According to HSE06+D3(BJ), a 2D sheet of NbF$_{4}$ (I4/mmm) (number of layers: 1) has a work function of 5.64 eV.
According to GGA-PBEsol, a (100) slab of Ru$_{5}$Nb$_{2}$Ta (Pbam) (5.4-Å-thick slab) has a work function of 4.28 eV.
According to r²SCAN+D3(BJ), a (10$\bar{1}$1) slab of Zr$_{3}$O$_{2}$ (R$\bar{3}$c) (13.8-Å-thick slab) has a work function of 2.92 eV.
At the WC level, As at the S position (As$_{\mathrm{S}}$) (site 4 of 4) in a sheet of Mo$_{4}$WS$_{4}$Se$_{6}$ (25% As substitution) (remark: doubtful) shows a work function of 5.65 eV.
According to WC, the (010) surface of Ba2CaTaO6 (C2/m) (5.9 Å film) has a work function of 4.87 eV.
At the GGA-PBEsol level, the (10-11) surface of Co7Ni2 (P-31m) (9.4 Å film) shows a work function of 4.61 eV.
At the HSE level, a (110) slab of Zn$_{4}$PtLa$_{5}$ (P4/mmm) (10.5-Å-thick slab) shows a work function of 2.88 eV.
At the GGA-PBEsol level, a (110) slab of CoZr$_{2}$Ge (P2$_{1}$/m) (9.0-Å-thick slab) shows a work function of 4.53 eV.
At the LDA level, Bi at the Sb position (Bi$_{\mathrm{Sb}}$) in a sheet of SbSe$_{2}$ (1/12 substitution) shows a work function of 5.60 eV.
According to mBEEF, a (0001) slab of CoRu$_{3}$ (P6$_{3}$/mmc) (8.3-Å-thick slab) has a work function of 5.13 eV.
At the HSE03 level, the (311) surface of PtAg3 (Pm-3m) (6.0 Å film) shows a work function of 4.34 eV.
According to GGA-PBEsol, a (010) slab of Sn$_{2}$Au$_{2}$Sb (Cmc2$_{1}$) (12.6-Å-thick slab) has a work function of 4.45 eV.
According to HSE, a (110) slab of NiRuY$_{2}$ (P4/mmm) (4.7-Å-thick slab) has a work function of 3.17 eV.
At the r²SCAN+rVV10 level, the (11-20) surface of ZrAgAl (P63/mmc) (4.5 Å film) shows a work function of 4.39 eV.
According to r²SCAN, a (100) slab of AlInAu$_{3}$ (P2$_{1}$/m) (10.8-Å-thick slab) (remark: doubtful: the cells may differ in a second way, such as a distortion that only some of them made, so their differences needn't come from the stated change) has a work function of 4.43 eV.
According to GGA-PBEsol, a (110) slab of RhNb$_{8}$ (I4/mmm) (20.5-Å-thick slab) has a work function of 4.62 eV.
According to GGA-PBEsol, a (10-11) film of Pd7Ag2 (about 11 Å thick ({311} on the underlying cubic axes)) has a work function of 4.95 eV.
According to vdW-DF3-opt1, the (100) surface of Sc2Se (Pnma) (10.8 Å film) has a work function of 3.69 eV.
According to HISS+SOC, a (100) slab of IrRuLa$_{4}$ (Cmmm) (4.7-Å-thick slab) has a work function of 2.82 eV.
According to HSE12s, the (001) surface of SrMg4Ag2 (P42/mnm) (4.6 Å film) (remark: doubtful) has a work function of 3.39 eV.
At the GGA-PBEsol level, a (110) slab of GaNi$_{2}$Mg (P4/mmm) (6.2-Å-thick slab) shows a work function of 4.47 eV.
According to r²SCAN, a (110) slab of Zr$_{3}$Hf$_{2}$N$_{5}$ (I4/mmm) (9.1-Å-thick slab) has a work function of 1.93 eV.
At the HSE level, the (100) surface of NbWMo (C2/m) (7.8 Å film) shows a work function of 3.96 eV.
At the HSEsol level, the (010) surface of Sc3In2Se6 (C2/m) (11.5 Å film) shows a work function of 5.16 eV.